DFT results

[transition-state theory on r2SCAN+rVV10] clean Rh(111) surface, reaction MoOCl4 → MoCl4* + O*, 0.99 nm² cell, gas at 10 Pa (remark: this method missed its lab check on sticking probabilities; a lower path may exist; a lower, reacted state exists; r2SCAN+rVV10's magnetism here may be an artefact; the product can fall back, so it assumes a further step that takes 1 s; with estimated vibrations): log10 of net reaction events per site per second at 150 °C, disregarding competing reactions = -4.6, log10 of net reaction events per site per second at 250 °C, disregarding competing reactions = -3.7, log10 of net reaction events per site per second at 350 °C, disregarding competing reactions = -3.1, log10 of net reaction events per site per second at 450 °C, disregarding competing reactions = -2.7
[transition-state theory on r2SCAN+rVV10] Si(100)-(2×1), with one H on each dimer atom, reaction MoO2Cl2 → MoOCl2* + O*, 1.18 nm² cell, gas at 10 Pa (remark: this method missed its lab check on sticking probabilities; a lower, reacted state exists; a spin crossing wasn't calculated; a structure isn't fully relaxed; the path was followed in a higher electronic state; with estimated vibrations): log10 A (s⁻¹), reaction from the adsorbed state, 250 °C = 12.4, common logarithm of the forward reaction rate coefficient (per second, from the adsorbed state) at 250 °C = 1.7
[transition-state theory on optB88-vdW//r2SCAN+rVV10] clean W(110) surface, reaction AlEt3 → C6H14Al* + H* (by C-H scission; AlEt3 = triethylaluminium) at a full inhibitor layer of butanethiol (bound by BuSH → C4H9S* + ½ H2; 6.1 per nm²), 1.48 nm² cell, gas at 10 Pa (remark: not checked against measurements; from a constrained structure, not a true saddle; with estimated vibrations): activation energy for reaction out of the adsorbed state from the Arrhenius equation at 250 °C = 3.85 eV, common logarithm of the forward reaction rate coefficient (per second, from the adsorbed state) at 250 °C = -26.9, base-10 logarithm of the reactive sticking coefficient, 250 °C = -39.0
[transition-state theory on optB88-vdW//r2SCAN+rVV10] clean Cu(111) surface, tricarbonyl(trimethylenemethane)ruthenium adsorbed on a full inhibitor layer of p-toluidine (bound by toluidine → C7H8N* + ½ H2; 4.0 per nm²), 1.48 nm² cell (remark: not checked against measurements; with estimated vibrations): log10 k_des (k_des in s⁻¹) for desorption of the intact molecule at 150 °C = 12.2
[transition-state theory on ωB97M-V//r2SCAN+rVV10] a-HfO2 with an OH site density of 6.7 sites/nm², reaction O-H* + HfCp(NMe2)3 → O-Hf(C5H5)(NMe2)2* + HNMe2 (HfCp(NMe2)3 = (cyclopentadienyl)tris(dimethylamido)hafnium) at a full inhibitor layer of 1-hexyne (bound by BuCCH + OH* → C6H9* + H2O; 5.0 per nm²), 1.19 nm² cell, gas at 10 Pa (remark: not checked against measurements; from a constrained structure, not a true saddle; one patch of a glass that a learned potential made; the final products' energy is unknown; with estimated vibrations): log10 of net reaction events per site per second at 150 °C, disregarding competing reactions = -87.8, log10 of net reaction events per site per second at 250 °C, disregarding competing reactions = -72.4, log10 of net reaction events per site per second at 350 °C, disregarding competing reactions = -61.9
[ωB97M-V//r2SCAN+rVV10] a-TiO2 with an OH site density of 4.1 sites/nm², reaction O-H* + TiCl4 → O-TiCl3* + HCl at a full inhibitor layer of acetylacetone (enol) (bound by Hacac + OH* → C5H7O2* + H2O; 2.0 per nm²), 1.46 nm² cell (remark: not checked against measurements; from a constrained structure, not a true saddle; one patch of a glass that a learned potential made; the products lie above the transition state): TS energy relative to separated reactants = -0.70 eV, increase in TS energy caused by the inhibitor, relative to the uninhibited surface, each at its best site = 0.28 eV
[HSE06-D3(BJ)//r2SCAN+rVV10] amorphous SiO2 with 4.1 OH per nm², reaction O-H* + Mn(iPr-amd)2 → O-Mn(iPr-amd)* + HiPr-amd (Mn(iPr-amd)2 = bis(N,N'-diisopropylacetamidinato)manganese) at a full inhibitor layer of (dimethylamino)trimethylsilane (bound by SiMe3(NMe2) + H* → SiC3H9* + C2H7N; 2.8 per nm²), 1.45 nm² cell (remark: not checked against measurements; a higher saddle may lie on the way; one patch of a glass that a learned potential made; the slab has a lower form): TS energy relative to separated reactants = 2.28 eV, energy barrier with respect to the adsorbed state = 3.21 eV
[r2SCAN+rVV10] bare cubic TaN(100), distorted, full inhibitor layer of pyridine (bound by pyridine → C5H4N* + ½ H2), 1.54 nm² cell, 5.2 molecules per nm² (remark: its electronic state is in doubt; r2SCAN+rVV10's magnetism here may be an artefact): workfunction = 2.23 eV
[transition-state theory on r2SCAN+rVV10] unpassivated a-Al2O3 slab without adsorbates, bis(cyclopentadienyl)ruthenium adsorbed, 1.11 nm² cell (remark: includes a rearrangement of the surface; one patch of a glass that a learned potential made): Arrhenius activation energy for molecular desorption (250 °C) = 1.08 eV, log₁₀ of the Arrhenius prefactor for desorption of the intact molecule, in s⁻¹, at 250 °C = 17.2, log10 k_des (k_des in s⁻¹) for desorption of the intact molecule at 150 °C = 4.3, log10 k_des (k_des in s⁻¹) for desorption of the intact molecule at 250 °C = 6.8, log10 k_des (k_des in s⁻¹) for desorption of the intact molecule at 350 °C = 8.5, log10 k_des (k_des in s⁻¹) for desorption of the intact molecule at 450 °C = 9.6
[transition-state theory on rev-vdW-DF2//r2SCAN+rVV10] amorphous MoO3 with 4.1 OH per nm² (a model of molybdenum's native oxide), carrying the product of O-H* + Ru(dmpd)2 → O-Ru(dmpd)* + Hdmpd, reaction Ru(dmpd)* + H2 → RuH(dmpd)* + H* (with that H on an atom that held the fragment), 1.46 nm² cell, gas at 10 Pa (remark: not checked against measurements; from a constrained structure, not a true saddle; its electronic state is in doubt; one patch of a glass that a learned potential made; the precursor's own reaction is doubtful; the product can fall back, so it assumes a further step that takes 1 s; with estimated vibrations): log10 of net reaction events per site per second at 150 °C, disregarding competing reactions = -8.9, log10 of net reaction events per site per second at 250 °C, disregarding competing reactions = -8.9, log10 of net reaction events per site per second at 350 °C, disregarding competing reactions = -9.2, log10 of net reaction events per site per second at 450 °C, disregarding competing reactions = -9.4
[transition-state theory on rev-vdW-DF2//r2SCAN+rVV10] clean TiN(100), reaction Cu(dmap)2 → Cu(dmap)* + dmap* (Cu(dmap)2 = bis(1-dimethylamino-2-propoxo)copper) at a full inhibitor layer of aniline (bound by aniline → C6H6N* + ½ H2; 4.5 per nm²), 1.78 nm² cell, gas at 10 Pa (remark: not checked against measurements; a surface atom is drawn up, over an unknown barrier; from a constrained structure, not a true saddle; its electronic state is in doubt; with estimated vibrations): activation energy for reaction out of the adsorbed state from the Arrhenius equation at 250 °C = 4.84 eV, common logarithm of the forward reaction rate coefficient (per second, from the adsorbed state) at 250 °C = -34.2
[transition-state theory on r2SCAN+rVV10] w-CoO(0001) with a bridging OH density of 5.7 × 10¹⁴ cm⁻² (Co native oxide model), reaction C3H9OSi* + H2 → C3H10OSi + H* at a full inhibitor layer of (dimethylamino)trimethylsilane (bound by SiMe3(NMe2) + H* → SiC3H9* + C2H7N; 2.8 per nm²), 1.40 nm² cell, gas at 10 Pa (remark: this method missed its lab check on layers' densities and losses): log10 k_r (reverse reaction, k_r in s⁻¹) at 250 °C = 12.2, activation energy from the local Arrhenius slope for gaseous product desorption at 250 °C = 0.99 eV, log10 of the attempt frequency for desorption of the volatile product in s⁻¹ at 250 °C = 18.2, log10 of the desorption rate constant of the gaseous product in s⁻¹ at 250 °C = 8.6, base-10 logarithm of the reactive sticking coefficient, 250 °C = -12.9
[r2SCAN+rVV10] Cu2O(100) with 5.6 bridging OH per nm² (a model of copper's native oxide), carrying the product of MoCp2H2 → MoH(C5H5)2* + H*, reaction MoH(C5H5)2* + H2 → MoH2(C5H5)* + CpH, 1.43 nm² cell: Mo–H bond length of the newly formed bond in the product = 1.69 Å
[transition-state theory on r2SCAN+rVV10] bare TiC(100), MoOCl4 adsorbed, 1.21 nm² cell, gas at 10 Pa (remark: not checked against measurements): log10 of the equilibrium site occupancy (fraction of sites) by the intact molecule at 250 °C, neglecting reactions = 0.0
[HSE06-D3(BJ)//r2SCAN+rVV10] Si0.5Ge0.5(100), with OH on each dimer's Si and H on its Ge, on alternate sides of the row, tetrakis(dimethylamido)hafnium adsorbed on a full inhibitor layer of (dimethylamino)trimethylsilane (bound by SiMe3(NMe2) + H* → SiC3H9* + C2H7N; 3.3 per nm²), less one molecule per cell,, 1.22 nm² cell (remark: not checked against measurements; one random arrangement of the alloy): adsorption energy for molecular (undissociated) adsorption, negative if favourable = -0.85 eV
[r2SCAN+rVV10] hydroxylated wurtzite ZnO(0001), with 5.6 bridging OH per nm², reaction O-H* + RuCp2 → O-Ru(C5H5)* + CpH (RuCp2 = bis(cyclopentadienyl)ruthenium), 1.08 nm² cell (remark: the polar slab has an unscreened field): Ru–O bond length of the newly formed bond in the product = 1.96 Å